Within LAK on r2SCAN geometries, Te-doped GaP (F-43m, 6.25% of P sites substituted, 1.5×10²¹ cm⁻³) (periodic array of neutral dopants, at the undoped r2SCAN lattice, no spin-orbit coupling) (remark: not checked against measurements) is found to have a dopant-induced VB edge shift (host-core reference) of -0.048 eV, a spectral weight retained by the valence band edge of 98 %, a tellurium character of the valence band edge of 7.2 %, a ΔE_CBM (doped minus undoped, host cores aligned) of -0.145 eV, a CBM spectral weight of 84 % and a Te contribution to the conduction band minimum of 4.8 %.